compound; symmetry; system; theory; remark; ²⁹Si isotropic hf coupling (Axx + Ayy + Azz)/3 [MHz]; b(²⁹Si) (A∥ = a + 2b) [MHz]
diamond cubic elemental silicon; Fd3̄m, cubic; W(Si), charge -1, spin 1/2, about D2d symmetry, nucleus: Si with 4 Si at 2.35 to 2.36 Å, 5.95 Å from the atom with the most spin, mean of 4 alike; r2SCAN on HSE06 geometries; the isotropic part lacks core polarization; -2.50; -0.56
hafnium(IV) silicate; I4₁/amd, tetragonal; (Si(Hf)–V(Hf)) defect complex, charge -1, spin 1/2, about C1 symmetry, nucleus: Si with 4 O at 1.62 to 1.63 Å, 3.49 Å from the atom with the most spin; DD-PBE0 on HSE06 geometries; the isotropic part lacks core polarization; 0.86; -0.37
4H-carborundum; -; (Si(C)–Si(C)) defect complex, 4H polytype, charge +1, spin 1/2, on the hexagonal site of C and the hexagonal site of C, about Cs symmetry, nucleus: Si with 4 C at 1.85 to 1.90 Å, 3.72 Å from the atom with the most spin, mean of 2 alike; r2SCAN on HSE06 geometries; the isotropic part lacks core polarization; -5.76; -1.01
theta-aluminum(III) oxide; -; (Si(Al)–Si(Al)) defect complex, charge +1, spin 1/2, on the Al site with 4 O at a mean 1.77 Å and the Al site with 4 O at a mean 1.77 Å, about Cs symmetry, nucleus: Si with 4 O at 1.67 to 1.73 Å, part of the defect and with the most spin, mean of 2 alike; DD-PBE0 on HSE06 geometries; "this charge is never the stable one; the isotropic part lacks core polarization"; -298; -26.3
boron nitride; F4̄3m, cubic; (C(B)–Si(B)) defect complex, charge +1, spin 1/2, about Cs symmetry, nucleus: Si with 4 N at 1.63 to 1.69 Å, part of the defect, 2.84 Å from the atom with the most spin; PBEsol on HSE06 geometries; "this charge is never the stable one; the isotropic part lacks core polarization"; 4.81; 0.70
beta-trisilicon tetranitride; -; (Ge(Si)–Hf(Si)) defect complex, charge -1, spin 1/2, about C1 symmetry, nucleus: Si with 4 N at 1.65 to 1.74 Å, 3.09 Å from the atom with the most spin; r2SCAN on HSE06 geometries; "this charge is never the stable one; the isotropic part lacks core polarization"; -58.5; -3.00
zircon-type ZrSiO₄; -; (V(O)–V(O)) defect complex, charge -3, spin 1/2, about C1 symmetry, nucleus: Si with 4 O at 1.59 to 1.64 Å, 3.21 Å from the atom with the most spin; PBEsol on HSE06 geometries; the isotropic part lacks core polarization; -17.7; -1.18
quartz (silicon(IV) oxide); P3₂21, trigonal; (C(Si)–Naᵢ) defect complex, charge 0, spin 1/2, about C1 symmetry, nucleus: Si with 4 O at 1.61 to 1.62 Å, 2.9 Å from the atom with the most spin; DD-PBE0 on HSE06 geometries; the isotropic part lacks core polarization; -45.0; -3.54
zinc-blende Si₀.₅Ge₀.₅; -; Mnᵢ, an ordered alloy, charge 0, spin 3/2, about C3v symmetry, nucleus: Si with 4 Ge at 2.38 to 2.43 Å and 1 Mn at 2.53 Å, 2.53 Å from the atom with the most spin; PBEsol on HSE06 geometries; "the ground state is unsure; the isotropic part lacks core polarization"; 4.80; 1.23